Computed values

formula	system	functional	remark	thermodynamic threshold energy at 0 K [eV]
gas-phase dissociative electron attachment e⁻ + BH2(NHMe) → BH2⁻ + NHMe	-	CCSD(T)//ωB97X-D3(BJ)	not checked against measurements; a ground state's spin is unsure	5.59
the gas-phase dissociative electron attachment e⁻ + GeCl3(OSiH3) → GeCl2(OSiH3) + Cl⁻	-	r2SCAN-D4//ωB97X-D3(BJ)	not checked against measurements	0.22
the gas-phase dissociative ionization e⁻ + InH3(CO) → InH2(CO)⁺ + H + 2 e⁻	-	B2GP-PLYP-D3(BJ)//ωB97X-D3(BJ)	not checked against measurements	9.27
dissociative ionization of gaseous InHI2 into InI2 + H⁺ + 2 e⁻ by electron impact	-	B2GP-PLYP-D3(BJ)//ωB97X-D3(BJ)	not checked against measurements	16.11
gas-phase dissociative electron attachment e⁻ + V(OMe)3 → V(OMe)2⁻ + OCH3	-	B2GP-PLYP-D3(BJ)//ωB97X-D3(BJ)	not checked against measurements; spin-contaminated	3.31
the gas-phase ion-pair formation e⁻ + CF2CFCF2 → C2F3⁻ + CF2⁺ + e⁻	parent molecule: pentafluoroallyl radical	r2SCAN-D4//ωB97X-D3(BJ)	not checked against measurements	12.45
gas-phase ion-pair formation e⁻ + Mo(O)EtCl → MoOCl⁻ + C2H5⁺ + e⁻	-	ωB97M-V//ωB97X-D3(BJ)	not checked against measurements; a ground state's spin is unsure	9.13
I⁻ formation from gaseous SiClBrI2 by electron-induced ion-pair dissociation, leaving SiClBrI⁺	-	PBE0-D3(BJ)//ωB97X-D3(BJ)	not checked against measurements	7.55